DFT results

| Crystal | Case | Method | Remark | Enthalpy relative to the separated reactants at 298 K [kJ mol⁻¹] |
|---|---|---|---|---|
| an intermediate of the gas-phase ligand exchange WOF4 + Al(C2H5)3 → WO(C2H5)F3 + Al(C2H5)2F | singlet, with both the old and the new bonds | PBE0-D3(BJ)//ωB97X-D3(BJ) (ωB97X-V for some structures) | not checked against measurements | -66.8 |
| intermediate of the gas-phase ligand exchange Sc(Me-amd)Cp2 + SiH3N(CH3)2 → Sc(N(CH3)2)Cp2 + SiH3N(C(CH3)(NCH3))(CH3) | singlet, with both the old and the new bonds; Me-amd: N,N'-dimethylacetamidinate | r2SCAN-D4//ωB97X-D3(BJ) | not checked against measurements | 30.3 |
| gas-phase RhCl(CO)2 + GeH2 → Rh(GeH2Cl)(CO)2 insertion intermediate | singlet, not on the pathway, new bonds present alongside those to be cleaved | PBE0-D3(BJ)//ωB97X-D3(BJ) | not checked against measurements | -222.1 |
| the reactant complex of the gas-phase protolysis TaI5 + (CH3)2NNH2 → Ta(CH3N(CH3)NH)I4 + HI | singlet | r2SCAN-D4//ωB97X-D3(BJ) | not checked against measurements | -93.6 |
| reactant complex of the gas-phase abstraction Si(CH3)3(N(CH3)2) + O → Si(CH3)3(N(CH2)(CH3)) + OH | S = 1 | r2SCAN-D4//ωB97X-D3(BJ) | not checked against measurements | -62.8 |
| pre-reaction complex of the gas-phase ligand exchange Ga(C2H5)2(CH3) + Al(CH3)3 → Ga(C2H5)(CH3)2 + Al(C2H5)(CH3)2 | singlet state | r2SCAN-D4//ωB97X-D3(BJ) | not checked against measurements | -72.2 |
| the reactant complex of the gas-phase abstraction Nb(CH3)3Cl2 + O → Nb(CH2)(CH3)2Cl2 + OH | triplet | PW6B95-D3(BJ)//ωB97X-D3(BJ) | not checked against measurements | -295.5 |
| intermediate in the gas-phase ligand metathesis Ti(CH3)3I + Al(CH3)3 → Ti(CH3)4 + Al(CH3)2I | singlet, not on the pathway, new bonds present alongside those to be cleaved | r2SCAN-D4//ωB97X-D3(BJ) | not checked against measurements | -18.3 |